Relaxed structures from a DFT study of W on Zn's site in Zn4SeS3 (P-43m)

They can include metastable forms and reference structures, such as a clean host or a free molecule. Learned potentials proposed many of the starting structures, and made any amorphous part.

A periodic cell (S18Se6WZn23, charge -1, atomic moments summing to 2.5 μB), relaxed in r2SCAN with forces of up to 0.27 eV/Å left:
48
Lattice="-5.4591 -5.4591 5.4591 -5.4591 5.4591 5.4591 -5.4591 0 -10.9182" pbc="T T T"
Zn -6.82 -1.336 -9.523
Zn -6.962 1.271 -6.706
S -8.045 -2.794 -5.686
S -8.227 2.766 -5.462
Se -10.849 -5.337 -5.378
Se -10.888 -0.041 -5.44
Se -5.556 -0.109 -5.343
Zn -9.505 1.443 -4.058
Zn -4.118 1.337 -4.048
W -9.281 -3.671 -3.807
Zn -7.156 -1.71 -3.755
S -10.906 2.751 -2.76
S -2.717 0.005 -2.699
S -8.151 0.166 -2.703
S -11.178 -2.766 -2.611
Zn -9.143 -1.781 -1.771
Zn -7.146 -3.787 -1.675
Zn -12.163 1.246 -1.508
Zn -4.013 -1.393 -1.365
Zn -6.828 1.492 -1.366
Zn -9.578 4.065 -1.331
Se -10.775 -0.114 -0.12
Se -5.462 0.005 0.008
S -8.177 2.764 0.034
S -8.186 -2.752 0.151
Zn -12.227 -1.387 1.307
Zn -9.525 1.34 1.338
Zn -6.853 -1.383 1.441
Zn -4.082 1.421 1.418
Zn -6.826 4.133 1.378
S -5.466 -2.757 2.722
S -10.896 -2.699 2.73
S -13.66 -0.107 2.691
S -2.768 -0.013 2.727
S -10.779 2.71 2.747
S -5.464 2.772 2.745
S -8.162 0.024 2.752
Zn -4.078 -1.436 4.012
Zn -6.858 -4.068 4.087
Zn -9.561 -1.325 4.073
Zn -6.833 1.407 4.074
S -8.241 -2.727 5.43
Se -11.003 0.091 5.371
S -8.137 2.745 5.487
Zn -6.931 -1.414 6.817
Zn -9.552 1.385 6.793
S -8.216 -0.006 8.137
Zn -9.548 -1.327 9.545

A periodic cell (S18Se6WZn23, charge -3, atomic moments summing to 2.3 μB), relaxed in r2SCAN with forces of up to 0.20 eV/Å left:
48
Lattice="-5.4591 -5.4591 5.4591 -5.4591 5.4591 5.4591 -5.4591 0 -10.9182" pbc="T T T"
Zn -9.488 -1.476 -6.826
Zn -6.946 1.336 -6.848
Zn -9.578 4.104 -6.786
S -8.081 -2.716 -5.521
Se -5.414 0.01 -5.488
S -8.246 2.697 -5.467
Se -10.923 -0.045 -5.436
Se -10.842 -5.365 -5.316
Zn -6.832 -1.412 -4.055
Zn -9.528 1.404 -4.035
Zn -12.268 4.081 -4.036
W -9.288 -3.807 -3.69
S -8.116 0.091 -2.754
S -11.279 -2.682 -2.695
S -2.651 -0.01 -2.695
S -10.969 2.656 -2.716
Zn -7.294 -3.6 -2.11
Zn -9.153 -1.904 -1.88
Zn -3.973 -1.39 -1.371
Zn -6.814 1.431 -1.403
Zn -9.528 3.946 -1.392
Zn -12.294 1.287 -1.347
Se -10.797 -0.133 -0.109
Se -5.44 -0.019 0.018
S -8.146 2.674 0.046
S -8.092 -2.718 0.152
Zn -12.239 -1.451 1.313
Zn -9.529 1.3 1.347
Zn -6.801 4.105 1.338
Zn -9.428 -4.075 1.386
Zn -4.055 1.411 1.405
Zn -6.854 -1.39 1.484
S -10.852 -2.779 2.709
S -13.6 -0.326 2.743
S -2.789 -0.05 2.711
S -5.461 2.746 2.735
S -10.712 2.795 2.674
S -5.456 -2.743 2.769
S -8.17 0.018 2.789
Zn -6.813 -4.082 4.141
Zn -9.605 -1.352 4.072
Zn -6.829 1.406 4.091
Se -11.015 0.1 5.345
S -8.261 -2.723 5.407
S -8.156 2.727 5.501
Zn -7.012 -1.37 6.849
Zn -9.612 1.37 6.811
S -8.297 0.033 8.198

A periodic cell (S36Se12WZn47, charge +2, atomic moments summing to 1.7 μB), relaxed in r2SCAN:
96
Lattice="5.4591 10.9182 5.4591 5.4591 5.4591 -10.9182 -5.4591 10.9182 -5.4591" pbc="T T T"
Zn 1.332 14.901 -12.246
Se 0.007 10.91 -10.911
S 2.741 13.646 -10.914
Se 0.008 16.382 -10.899
S 2.734 19.099 -10.899
Zn 3.998 9.571 -9.58
Zn 1.405 12.305 -9.514
Zn -1.417 14.96 -9.529
Zn 4.06 14.989 -9.503
Zn 1.407 17.776 -9.487
Zn 4.076 20.438 -9.494
S 5.486 8.17 -8.195
S 2.738 10.91 -8.177
S 5.46 13.649 -8.192
S 0.001 13.655 -8.191
S 2.725 16.369 -8.181
S 5.457 19.089 -8.183
S 2.728 21.825 -8.19
S 5.458 24.547 -8.19
Zn 1.39 9.501 -6.876
Zn -1.328 12.248 -6.933
Zn 4.073 12.327 -6.859
Zn 6.845 14.976 -6.861
Zn 4.047 17.77 -6.853
Zn 1.388 20.426 -6.869
Zn 6.842 20.429 -6.872
Zn 3.986 6.79 -6.788
Zn 6.932 9.573 -6.793
Zn 1.407 14.975 -6.849
Zn 4.049 23.203 -6.849
Se 0.008 5.451 -5.451
S 2.728 8.196 -5.457
Se 0.019 10.922 -5.451
Se 5.459 10.917 -5.462
S 2.729 13.637 -5.467
S 8.196 13.656 -5.463
Se -0.003 16.375 -5.46
Se 5.446 16.365 -5.467
S 2.713 19.099 -5.464
S 8.176 19.095 -5.454
Se -5.437 10.933 -5.437
S -2.734 13.629 -5.433
Zn 1.405 6.848 -4.053
Zn -1.328 9.442 -4.127
Zn 4.07 9.518 -4.051
Zn 1.431 12.317 -4.052
Zn 6.869 12.314 -4.051
Zn 4.049 14.967 -4.072
Zn 6.818 17.763 -4.066
Zn 4.054 20.415 -4.082
W -4.044 12.335 -4.045
Zn 9.465 14.925 -4.001
Zn -1.333 15.032 -3.987
Zn 1.408 17.773 -4.049
S 2.742 5.451 -2.721
S 0.005 8.188 -2.718
S 5.451 8.178 -2.73
S -2.748 10.939 -2.747
S 2.738 10.911 -2.733
S 0.019 13.641 -2.724
S 5.454 13.64 -2.746
S 2.729 16.366 -2.731
S 8.173 16.378 -2.734
S -0.003 19.115 -2.721
S 5.447 19.101 -2.731
S 2.725 21.837 -2.746
Zn 1.342 4.109 -1.459
Zn 1.458 20.384 -1.453
Zn -1.412 6.851 -1.413
Zn 4.06 6.868 -1.386
Zn 1.416 9.53 -1.399
Zn 4.066 12.312 -1.411
Zn 1.425 14.978 -1.383
Zn 6.836 14.956 -1.406
Zn 4.07 17.743 -1.41
Zn -1.377 17.781 -1.378
Zn -1.334 12.377 -1.334
Se 0.011 5.47 0.01
S 2.727 8.19 0.001
Se 0.005 10.904 0.005
Se 5.451 10.905 -0.013
S 2.736 13.63 -0.002
S 8.187 13.642 -0.012
Se 0.003 16.364 0.003
S 2.728 19.087 -0.001
Zn 1.41 6.878 1.41
Zn 4.057 9.517 1.386
Zn 1.408 12.318 1.408
Zn 6.852 12.303 1.359
Zn 4.047 14.97 1.383
Zn 1.402 17.748 1.402
S 2.737 5.473 2.737
S 2.739 10.907 2.739
S 5.465 13.636 2.717
S 2.733 16.364 2.733
Zn 4.006 12.373 4.006

A periodic cell (S36Se12WZn47), relaxed in r2SCAN:
96
Lattice="5.4591 10.9182 5.4591 5.4591 5.4591 -10.9182 -5.4591 10.9182 -5.4591" pbc="T T T"
Zn 1.395 14.966 -12.314
Se 0.005 10.924 -10.914
S 2.732 13.646 -10.92
Se 0.005 16.386 -10.92
S 2.732 19.114 -10.916
Zn 4.038 9.521 -9.519
Zn 1.41 12.319 -9.511
Zn -1.401 14.98 -9.538
Zn 4.055 14.979 -9.524
Zn 1.408 17.781 -9.515
Zn 4.059 20.445 -9.521
S 5.468 8.192 -8.189
S 2.726 10.918 -8.178
S 5.451 13.645 -8.196
S 0.001 13.656 -8.203
S 2.734 16.38 -8.188
S 5.458 19.111 -8.191
S 2.733 21.839 -8.183
S 5.454 24.566 -8.192
Zn 4.04 6.862 -6.852
Zn 1.381 9.52 -6.861
Zn -1.392 12.323 -6.878
Zn 4.054 12.323 -6.857
Zn 1.396 14.981 -6.87
Zn 6.841 14.971 -6.866
Zn 4.063 17.779 -6.859
Zn 1.391 20.44 -6.865
Zn 6.851 20.441 -6.863
Zn 4.062 23.24 -6.854
Zn 6.857 9.539 -6.842
Se 0.003 5.465 -5.454
S 2.717 8.197 -5.46
Se -0.002 10.927 -5.454
S 8.179 13.643 -5.47
S -2.728 13.652 -5.45
S 2.722 13.652 -5.464
Se 0.013 16.392 -5.465
Se 5.461 16.381 -5.457
S 2.725 19.11 -5.468
S 8.179 19.105 -5.466
Se 5.453 10.932 -5.448
Zn 1.408 6.86 -4.051
Zn -1.395 9.505 -4.066
Zn 4.051 9.522 -4.064
W -4.051 12.331 -4.051
Zn 1.404 12.321 -4.052
Zn -1.38 14.998 -4.062
Zn 4.052 14.98 -4.069
Zn 9.498 14.963 -4.068
Zn 1.413 17.78 -4.053
Zn 6.864 17.776 -4.051
Zn 4.053 20.438 -4.071
Zn 6.865 12.32 -4.047
S -2.724 5.46 -2.722
S 2.741 5.46 -2.735
S -0.001 8.187 -2.728
S 5.456 8.194 -2.738
S -2.725 10.934 -2.727
S 2.732 10.92 -2.726
S 0.004 13.654 -2.728
S 5.449 13.65 -2.734
S -2.726 16.376 -2.727
S 2.735 16.379 -2.725
S 8.185 16.372 -2.727
S -0.012 19.102 -2.74
S 5.452 19.109 -2.736
S 2.732 21.833 -2.731
Zn 1.402 4.063 -1.42
Zn -1.388 6.851 -1.389
Zn 4.063 6.865 -1.407
Zn 1.396 9.52 -1.406
Zn -1.375 12.324 -1.376
Zn 4.058 12.32 -1.396
Zn 1.397 14.985 -1.4
Zn 6.845 14.977 -1.405
Zn -1.402 17.77 -1.401
Zn 4.062 17.78 -1.396
Zn 1.391 20.422 -1.42
Se 0.008 5.45 0.007
S 2.722 8.185 -0.009
Se 0.013 10.914 0.012
Se 5.46 10.922 0.003
S 2.727 13.652 -0.001
S 8.181 13.65 -0.006
Se 0.005 16.386 0.005
S 2.724 19.106 -0.004
Zn 1.406 6.855 1.405
Zn 4.052 9.513 1.382
Zn 1.41 12.323 1.41
Zn 6.867 12.318 1.407
Zn 4.056 14.981 1.394
Zn 1.409 17.779 1.411
S 2.724 10.9 2.724
S 5.453 13.647 2.721
Zn 4.034 12.32 4.035
Se 5.452 10.922 5.452

A periodic cell (S36Se12WZn47, charge -2, atomic moments summing to 3.1 μB), relaxed in r2SCAN:
96
Lattice="5.4591 10.9182 5.4591 5.4591 5.4591 -10.9182 -5.4591 10.9182 -5.4591" pbc="T T T"
Se 0.069 16.448 -16.292
W 1.571 17.957 -14.621
Zn 3.562 18.15 -12.797
Zn 1.76 19.946 -12.779
Zn 4.066 12.285 -12.306
Zn 1.393 14.891 -12.302
Se 5.461 10.88 -10.911
S 2.747 13.6 -10.889
Se 0.014 16.368 -10.94
Se 5.454 21.818 -10.92
S 2.746 19.119 -10.738
Zn 3.945 9.541 -9.567
Zn 4.131 15.019 -9.591
Zn 1.398 12.317 -9.51
Zn -1.386 14.986 -9.539
Zn 1.403 17.763 -9.491
Zn 4.063 20.446 -9.456
S 5.15 8.204 -8.184
S 2.684 10.932 -8.181
S 0.001 13.65 -8.217
S 5.445 13.637 -8.212
S 2.744 16.337 -8.198
S 5.479 19.081 -8.189
S 2.699 21.854 -8.176
S 5.43 24.524 -8.198
Zn 1.389 9.504 -6.865
Zn -1.393 12.309 -6.889
Zn 6.853 14.946 -6.886
Zn 1.415 14.951 -6.877
Zn 4.051 17.759 -6.889
Zn 1.382 20.419 -6.882
Zn 6.843 20.42 -6.879
Zn 4.03 23.227 -6.863
Zn 3.971 6.796 -6.841
Zn 4.115 12.242 -6.839
Zn 9.531 17.717 -6.843
Se 5.567 10.784 -5.603
Se -0.021 10.888 -5.473
S 2.74 13.605 -5.49
S 8.183 13.643 -5.464
S -2.696 13.655 -5.546
Se 5.445 16.35 -5.477
Se 0.012 16.378 -5.5
S 2.728 19.096 -5.479
S 8.147 19.073 -5.505
Se 5.455 21.834 -5.468
S 2.684 8.173 -5.444
Zn 1.4 6.818 -4.067
Zn -1.351 9.378 -4.111
Zn 4.108 9.54 -4.144
Zn 6.799 12.239 -4.148
Zn 1.412 12.275 -4.079
Zn 4.038 14.941 -4.085
Zn -1.411 14.954 -4.089
Zn 9.541 14.984 -4.095
Zn 6.855 17.738 -4.075
Zn 1.384 17.767 -4.079
Zn 4.054 20.423 -4.08
S 2.733 5.441 -2.75
S -2.688 10.613 -2.753
S 2.742 10.88 -2.755
S 5.436 13.596 -2.768
S 0.069 13.664 -2.794
S -2.677 16.437 -2.768
S 2.727 16.361 -2.759
S 5.461 19.087 -2.754
S 0.033 8.114 -2.719
S 5.43 8.18 -2.736
S 8.145 16.312 -2.743
S 0.017 19.122 -2.733
S 2.728 21.813 -2.742
Zn 1.399 4.034 -1.418
Zn 4.037 6.858 -1.414
Zn 1.339 9.559 -1.38
Zn 4.03 12.298 -1.419
Zn 6.819 14.913 -1.435
Zn 1.391 14.958 -1.416
Zn 4.067 17.741 -1.44
Zn -1.39 17.791 -1.402
Zn 1.375 20.473 -1.358
Se -0.113 11.018 -0.144
S 2.721 19.045 -0.055
S 2.708 8.194 -0.023
Se 5.449 10.907 -0.009
S 2.718 13.631 -0.005
S 8.173 13.64 0.002
Se 5.453 16.342 -0.02
Zn 1.335 12.242 1.328
Zn 1.404 6.855 1.401
Zn 4.04 9.498 1.388
Zn 6.852 12.298 1.402
Zn 4.046 14.951 1.39
Zn 1.394 17.756 1.39
S 2.713 10.902 2.711
S 5.442 13.623 2.723
S 2.729 16.36 2.723

A periodic cell (S36Se12WZn47, charge -1, atomic moments summing to 2.5 μB), relaxed in r2SCAN:
96
Lattice="5.4591 10.9182 5.4591 5.4591 5.4591 -10.9182 -5.4591 10.9182 -5.4591" pbc="T T T"
Se 0.078 16.474 -16.293
W 1.553 18.005 -14.583
Zn 3.605 18.164 -12.739
Zn 1.782 20.019 -12.722
Zn 1.384 14.91 -12.33
Se 0.016 16.388 -10.956
S 2.741 13.641 -10.928
S 2.759 19.138 -10.729
Zn 3.902 9.607 -9.619
Zn -1.402 14.989 -9.557
Zn 4.122 15.054 -9.613
Zn 1.382 12.354 -9.528
Zn 1.404 17.777 -9.488
Zn 4.093 20.471 -9.446
S 5.162 8.28 -8.213
S 2.685 10.974 -8.189
S -0.021 13.669 -8.203
S 5.443 13.673 -8.232
S 2.74 16.35 -8.207
S 5.483 19.088 -8.189
S 2.707 21.863 -8.186
S 5.436 24.546 -8.226
Zn 3.961 6.806 -6.853
Zn 1.398 9.519 -6.883
Zn -1.394 12.301 -6.882
Zn 1.428 14.958 -6.879
Zn 6.855 14.966 -6.893
Zn 4.049 17.77 -6.893
Zn 1.387 20.427 -6.892
Zn 6.845 20.435 -6.886
Zn 4.036 23.238 -6.88
Zn 4.138 12.279 -6.849
Se 5.586 10.806 -5.624
S 2.709 8.189 -5.46
Se -0.001 10.906 -5.478
S 2.747 13.615 -5.495
S 8.185 13.658 -5.478
Se 0.034 16.409 -5.518
Se 5.441 16.359 -5.488
S 2.73 19.112 -5.486
S 8.15 19.087 -5.515
Se 5.457 21.852 -5.478
S -2.71 13.637 -5.447
Zn -1.319 9.37 -4.155
Zn 4.134 9.57 -4.152
Zn 1.412 6.82 -4.075
Zn 1.421 12.299 -4.08
Zn 6.812 12.254 -4.149
Zn -1.355 15.027 -4.093
Zn 4.045 14.954 -4.086
Zn 9.53 14.997 -4.12
Zn 1.4 17.796 -4.071
Zn 6.838 17.762 -4.096
Zn 4.056 20.439 -4.088
S -2.662 10.676 -2.808
S 2.75 10.898 -2.772
S 5.445 13.61 -2.778
S 0.058 13.684 -2.799
S 8.147 16.34 -2.765
S 2.73 16.37 -2.764
S 5.46 19.106 -2.76
S 2.726 21.838 -2.75
S 2.731 5.429 -2.732
S 0.05 8.146 -2.736
S 5.43 8.191 -2.747
S 0.017 19.141 -2.736
Zn 1.383 4.035 -1.402
Zn -1.395 6.857 -1.427
Zn 4.038 6.873 -1.418
Zn 1.36 9.589 -1.379
Zn 4.038 12.312 -1.43
Zn 6.825 14.928 -1.448
Zn 1.396 14.971 -1.418
Zn 4.074 17.746 -1.447
Zn -1.387 17.81 -1.408
Zn 1.375 20.492 -1.373
Se -0.113 11.044 -0.168
S 2.725 19.065 -0.071
Se -0.006 5.459 -0.007
S 2.71 8.21 -0.031
Se 5.448 10.913 -0.025
S 2.721 13.639 -0.015
S 8.177 13.65 -0.018
Se -0.008 16.371 -0.018
Se 5.461 16.351 -0.026
Zn 1.334 12.258 1.32
Zn 1.397 6.888 1.39
Zn 4.045 9.512 1.381
Zn 6.844 12.311 1.372
Zn 4.045 14.961 1.383
Zn 1.398 17.767 1.363
S 2.786 5.538 2.671
S 2.715 10.918 2.698
S 5.449 13.632 2.719
S 2.727 16.378 2.71
Zn 4.07 12.268 4.062

A periodic cell (S36Se12WZn47, charge +1, atomic moments summing to 2.5 μB), relaxed in r2SCAN:
96
Lattice="5.4591 10.9182 5.4591 5.4591 5.4591 -10.9182 -5.4591 10.9182 -5.4591" pbc="T T T"
W 1.294 17.928 -14.84
Zn 1.385 14.966 -12.328
S 2.731 13.652 -10.944
Se 0.008 16.371 -10.911
Se 5.46 16.372 -10.913
S 2.739 19.105 -10.909
Se 5.469 21.833 -10.904
Zn 3.955 9.6 -9.571
Zn 1.379 12.344 -9.541
Zn 6.867 12.318 -9.506
Zn -1.414 14.966 -9.529
Zn 4.048 14.973 -9.528
Zn 1.404 17.779 -9.503
Zn 6.868 17.774 -9.508
Zn 4.07 20.445 -9.502
S 2.69 10.957 -8.183
S 5.457 13.649 -8.196
S -0.009 13.655 -8.197
S 2.724 16.369 -8.191
S 8.2 16.37 -8.174
S 5.455 19.094 -8.188
S 2.723 21.835 -8.187
S 8.187 21.822 -8.187
S 5.455 24.564 -8.194
S 5.306 8.308 -8.067
Zn 1.388 9.51 -6.867
Zn -1.362 12.272 -6.901
Zn 4.052 12.335 -6.86
Zn 1.39 14.977 -6.864
Zn 6.846 14.975 -6.862
Zn 4.046 17.769 -6.862
Zn 9.506 17.788 -6.869
Zn 1.39 20.427 -6.867
Zn 6.841 20.43 -6.87
Zn 4.051 23.228 -6.859
Zn 3.963 6.802 -6.77
Zn 6.906 9.589 -6.782
Se 0.015 10.915 -5.455
S -2.716 13.583 -5.451
S 2.716 13.65 -5.461
S 8.201 13.665 -5.459
Se -0.005 16.377 -5.459
Se 5.446 16.37 -5.462
S 2.718 19.096 -5.463
S 8.172 19.094 -5.464
Se 5.455 21.835 -5.464
S 2.695 8.196 -5.422
Se -5.394 10.939 -5.432
Se 5.449 10.951 -5.434
Zn -1.367 9.476 -4.103
Zn 4.047 14.969 -4.066
Zn 6.828 17.768 -4.06
Zn 4.057 20.421 -4.081
Zn 1.38 6.84 -4.035
Zn 4.058 9.525 -4.046
Zn 1.413 12.316 -4.05
Zn 6.872 12.335 -4.043
Zn -1.365 14.985 -4.037
Zn 9.506 14.973 -4.039
Zn 1.402 17.774 -4.049
S -2.726 10.934 -2.8
S 2.727 5.44 -2.719
S -0.01 8.178 -2.719
S 5.45 8.18 -2.729
S 2.727 10.915 -2.719
S 0.015 13.648 -2.719
S 5.45 13.646 -2.729
S -2.711 16.382 -2.718
S 2.731 16.376 -2.732
S 8.17 16.372 -2.733
S -0.001 19.115 -2.726
S 5.45 19.103 -2.729
S 2.734 21.824 -2.746
Zn 1.385 4.047 -1.416
Zn -1.403 6.834 -1.403
Zn 4.047 6.856 -1.397
Zn 1.391 9.512 -1.404
Zn -1.371 12.332 -1.38
Zn 4.06 12.312 -1.393
Zn 1.415 14.99 -1.389
Zn 6.84 14.96 -1.399
Zn -1.374 17.781 -1.379
Zn 4.068 17.757 -1.4
Zn 1.436 20.409 -1.428
Se 0.009 5.452 0.004
S 2.721 8.187 0.003
Se 5.461 10.911 -0.004
S 2.726 13.64 0.004
S 8.182 13.641 -0.005
Se 5.459 16.366 0.006
S 2.731 19.09 -0.008
Zn 4.056 9.515 1.389
Zn 6.858 12.305 1.392
Zn 4.048 14.969 1.391
Zn 1.41 17.772 1.41
S 5.456 13.634 2.726

A periodic cell (S36Se12WZn47, charge +3, atomic moments summing to 0.9 μB), relaxed in r2SCAN:
96
Lattice="5.4591 10.9182 5.4591 5.4591 5.4591 -10.9182 -5.4591 10.9182 -5.4591" pbc="T T T"
Zn 1.286 14.859 -12.232
Se 0.01 10.924 -10.917
S 2.741 13.653 -10.92
Se 0.01 16.388 -10.906
S 2.73 19.106 -10.895
Zn 3.961 9.595 -9.619
Zn 1.406 12.312 -9.513
Zn -1.425 14.964 -9.53
Zn 4.051 14.993 -9.498
Zn 1.404 17.781 -9.48
Zn 4.076 20.448 -9.488
S 5.529 8.174 -8.238
S 2.744 10.916 -8.178
S 0.004 13.674 -8.187
S 5.462 13.659 -8.198
S 2.72 16.375 -8.187
S 5.454 19.09 -8.19
S 2.723 21.829 -8.194
S 5.451 24.536 -8.203
Zn -1.275 12.184 -7.011
Zn 1.39 9.506 -6.888
Zn 4.081 12.339 -6.867
Zn 6.838 14.983 -6.856
Zn 4.039 17.778 -6.862
Zn 1.387 20.435 -6.867
Zn 6.83 20.437 -6.881
Zn 6.969 9.613 -6.774
Zn 1.425 14.98 -6.835
Zn 4.03 23.204 -6.846
Zn 3.911 6.727 -6.739
Se 0.008 5.466 -5.456
S 2.733 8.214 -5.459
Se 0.016 10.929 -5.45
Se 5.462 10.918 -5.474
S 2.737 13.637 -5.467
S 8.193 13.661 -5.467
Se -0.008 16.375 -5.462
Se 5.444 16.377 -5.474
S 2.713 19.107 -5.469
S 8.172 19.092 -5.462
Se -5.396 10.928 -5.4
S -2.775 13.634 -5.395
Zn -1.307 9.398 -4.176
Zn 1.409 6.852 -4.053
Zn 1.446 12.32 -4.056
Zn 4.055 14.975 -4.077
Zn 1.413 17.777 -4.055
Zn 6.804 17.775 -4.078
Zn 4.06 20.419 -4.1
Zn 4.088 9.524 -4.045
W -4.043 12.33 -4.046
Zn 6.865 12.318 -4.048
Zn 9.434 14.899 -3.971
Zn -1.309 15.073 -3.952
S -2.787 10.939 -2.786
S 8.16 16.384 -2.752
S 2.712 21.842 -2.764
S 2.746 5.457 -2.717
S 0.002 8.193 -2.72
S 5.455 8.182 -2.729
S 2.739 10.914 -2.742
S 0.03 13.648 -2.732
S 5.453 13.649 -2.749
S 2.729 16.369 -2.74
S -0.004 19.121 -2.727
S 5.445 19.115 -2.739
Zn 1.302 4.136 -1.501
Zn 1.492 20.358 -1.486
Zn -1.424 6.853 -1.425
Zn 4.062 6.88 -1.383
Zn 1.428 9.531 -1.411
Zn 4.064 12.317 -1.423
Zn 1.436 14.989 -1.385
Zn 6.826 14.961 -1.406
Zn 4.076 17.745 -1.434
Zn -1.372 17.794 -1.375
Zn -1.261 12.454 -1.267
Se 0.007 5.476 0.005
S 2.728 8.198 -0.001
Se 0.006 10.898 0
Se 5.449 10.916 -0.017
S 2.733 13.629 -0.009
S 8.183 13.656 -0.018
Se -0.006 16.361 -0.009
S 2.719 19.076 -0.01
Zn 6.846 12.316 1.342
Zn 1.401 6.9 1.397
Zn 4.066 9.524 1.378
Zn 1.413 12.324 1.41
Zn 4.043 14.98 1.363
Zn 1.395 17.724 1.393
S 2.734 5.498 2.731
S 2.747 10.905 2.745
S 5.459 13.633 2.708
S 2.731 16.359 2.726
Zn 3.969 12.417 3.965

A periodic cell (S18Se6WZn23, charge -2, atomic moments summing to 3.2 μB), relaxed in r2SCAN with forces of up to 0.23 eV/Å left:
48
Lattice="-5.4591 -5.4591 5.4591 -5.4591 5.4591 5.4591 -5.4591 0 -10.9182" pbc="T T T"
S -8.179 -0.008 -8.186
Zn -6.862 1.291 -6.735
S -8.077 -2.742 -5.672
Se -10.876 -0.04 -5.411
S -8.178 2.705 -5.425
Se -10.794 -5.385 -5.338
Se -5.512 -0.126 -5.324
Zn -4.054 1.29 -4.012
Zn -9.488 1.417 -4.016
Zn -12.228 4.093 -4.025
W -9.204 -3.754 -3.751
Zn -7.101 -1.703 -3.8
S -2.651 -0.025 -2.654
S -8.137 0.111 -2.672
S -10.891 2.704 -2.704
S -5.378 2.689 -2.683
S -11.136 -2.739 -2.636
Zn -7.323 -3.594 -1.859
Zn -9.282 -1.691 -1.635
Zn -12.209 1.276 -1.414
Zn -14.952 -1.372 -1.323
Zn -3.959 -1.42 -1.33
Zn -6.806 1.45 -1.339
Zn -9.527 4 -1.283
Se -10.796 -0.119 -0.044
Se -5.426 -0.027 0.044
S -8.135 2.693 0.104
S -8.172 -2.759 0.191
Zn -12.222 -1.447 1.401
Zn -9.487 1.302 1.414
Zn -4.043 1.409 1.437
Zn -6.768 4.1 1.404
Zn -6.835 -1.418 1.476
S -5.432 -2.755 2.761
S -13.59 -0.252 2.805
S -8.132 -0.02 2.812
S -10.72 2.709 2.78
S -5.424 2.739 2.788
Zn -4.039 -1.413 4.038
Zn -6.784 -4.093 4.139
Zn -9.549 -1.365 4.142
Zn -6.81 1.395 4.121
Se -10.985 0.072 5.399
S -8.191 -2.747 5.464
S -8.113 2.717 5.546
Zn -9.554 1.344 6.835
Zn -6.908 -1.406 6.872
S -8.208 -0.007 8.188

A periodic cell (S18Se6WZn23, charge -2, atomic moments summing to 3.2 μB), relaxed in r2SCAN with forces of up to 0.24 eV/Å left:
48
Lattice="-5.4591 -5.4591 5.4591 -5.4591 5.4591 5.4591 -5.4591 0 -10.9182" pbc="T T T"
Zn -6.788 -1.355 -9.506
Zn -6.871 1.293 -6.756
S -8.097 -2.747 -5.706
S -8.203 2.723 -5.472
Se -10.819 -5.378 -5.372
Se -10.884 -0.033 -5.445
Se -5.55 -0.137 -5.34
Zn -4.098 1.3 -4.067
Zn -9.497 1.433 -4.049
W -9.204 -3.774 -3.776
Zn -7.225 -1.806 -3.709
S -11.155 -2.753 -2.675
S -2.683 -0.011 -2.697
S -8.142 0.156 -2.699
S -10.907 2.716 -2.738
Zn -9.128 -1.836 -1.82
Zn -7.127 -3.869 -1.683
Zn -14.973 -1.353 -1.366
Zn -3.996 -1.404 -1.369
Zn -12.219 1.275 -1.44
Zn -6.819 1.48 -1.379
Zn -9.568 4.019 -1.301
Se -10.799 -0.129 -0.105
Se -5.455 -0.011 0.007
S -8.178 -2.774 0.14
S -8.158 2.71 0.068
Zn -12.223 -1.435 1.323
Zn -9.531 1.308 1.349
Zn -6.858 -1.411 1.433
Zn -4.054 1.408 1.404
Zn -6.813 4.096 1.379
S -5.457 -2.751 2.715
S -10.851 -2.743 2.733
S -2.738 -0.001 2.706
S -5.438 2.753 2.74
S -13.601 -0.263 2.766
S -8.148 0.005 2.758
S -10.753 2.698 2.755
Zn -4.053 -1.416 4.003
Zn -6.812 -4.081 4.102
Zn -9.537 -1.359 4.069
Zn -6.815 1.4 4.077
S -8.216 -2.735 5.429
Se -10.98 0.064 5.376
S -8.124 2.736 5.492
Zn -6.911 -1.41 6.841
Zn -9.544 1.381 6.803
S -8.224 -0.003 8.14
